Within DFT (PBEsol), MgPd5AlGa (space group I4mm) is found to have a volume of 15 Å³/atom.
In the lab, Ga0.6In0.4As (alloy, F-43m) shows a band gap of 0.9 eV (polycrystal, direct, n-type, extrapolated to 0 K, optical absorption). Within GW (G0W0 from HSE06), In2Ga3As5 (space group Imm2) is found to have a calculated band gap of 1.0 eV.